formula; space group; method; result
C34H24F6MnN4O8; P-1; r2SCAN+rVV10; "nearest neighbours (H–O) 0.98 Å; nearest neighbours (H–C) 1.08 Å; nearest neighbours (C–O) 1.26 Å; nearest neighbours (C–F) 1.34 Å; nearest neighbours (N–C) 1.34 Å; nearest neighbours (C–C) 1.38 Å"
cubic intermetallic RuRhIn2; Fm-3m; r²SCAN; "nearest neighbours (Rh–In) 2.77 Å; nearest neighbours (Ru–In) 2.77 Å"
orthorhombic Sc3ZrP4 (scandium zirconium phosphide); Cmmm; r²SCAN; "nearest neighbours (Sc–P) 2.65 Å; nearest neighbours (Zr–P) 2.65 Å"
tetragonal Ta4MnGe (tantalum manganese germanide); P4/mcc; r²SCAN; "nearest neighbours (Ge–Ge) 2.55 Å; nearest neighbours (Mn–Mn) 2.55 Å; nearest neighbours (Ta–Mn) 2.60 Å"
Pt3IrTe8; C2/m; r2SCAN+rVV10; "nearest neighbours (Ir–Te) 2.66 Å; nearest neighbours (Pt–Te) 2.68 Å"
tetragonal MnAl2Te4 (manganese aluminum telluride); I-42m; r2SCAN+rVV10; "nearest neighbours (Al–Te) 2.64 Å; nearest neighbours (Mn–Te) 2.72 Å"
orthorhombic Hf3Ni4Ge4 (hafnium nickel germanide); Immm; r²SCAN; "nearest neighbours (Ni–Ge) 2.36 Å; nearest neighbours (Hf–Ge) 2.73 Å; nearest neighbours (Hf–Ni) 2.81 Å"
CrCmO3; Pnma; r2SCAN+U; "nearest neighbours (Cr–O) 1.98 Å; nearest neighbours (Cm–O) 2.33 Å"